Calculated properties

With TM, we obtain for orthorhombic HfTiGe in Ima2, no. 46 an atomic volume of 17.4 Å3/atom. Calculations on cubic BaPbGe2O6 in Fm-3m, no. 225 with MACE-MPA-0 (machine-learned potential) yield a longitudinal wave speed cL in a polycrystal of 5.950 km/s, a S-wave velocity of the polycrystalline material of 3.385 km/s and a Debye temperature from elastic constants of 485.0 K. Calculations on tetragonal ordered Na0.5K1.5S in P-4m2, no. 115 with hybrid DFT (HSE06) yield a density ρ of 1.791 g cm⁻³, an average nearest-neighbor distance of 3.117 angstrom, a unit-cell parameter a of 5.119 angstrom, a c of 7.233 angstrom and an average nearest-neighbor distance at the 4-coordinate Na site of 3.082 angstrom. Calculations on HfTa2Ge2Si4 in C222 with hybrid DFT (HSE06) (remark: doubtful: it includes the strain energy of another functional's geometry) yield a formation energy of -0.46 eV/atom. With DFT (PBEsol), we obtain for rhombohedral KSbTe2 in R3m, no. 160 a C13 of 18.36 GPa, a C33 of 47.57 GPa, a C44 of 16.11 GPa, a polycrystalline Poisson's ratio ν (Hill average) of 0.274, a longitudinal wave speed cL in a polycrystal of 3.137 km/s and a S-wave velocity of the polycrystalline material of 1.750 km/s. With DFT (r2SCAN), we obtain for rhombohedral ordered Mg0.25Cd0.75Te in R3m, no. 160 a density ρ of 5.188 g cm⁻³, an average nearest-neighbor distance of 2.824 angstrom, a unit-cell parameter a of 4.624 angstrom, a c of 45.22 angstrom and an average nearest-neighbor distance at the 4-coordinate Te site of 2.830 angstrom. Calculations on orthorhombic LaZnAl in Imm2, no. 44 (-2% biaxial strain parallel to (001)) with hybrid DFT (HSE06) yield an electronic density of states near the Fermi level (within about 0.2 eV) of 0.419 states/eV per atom, an E_strained − E_unstrained of 7.597 meV/atom and an average in-plane stress (σxx + σyy)/2 (tensile > 0) of -2.570 GPa. With HISS, we obtain for NaCl-type GaTe a calculated electronic band gap of 0.00 eV. Measurements on GaTe (layered, C2/m) find a band gap of 1.8 eV (0 K).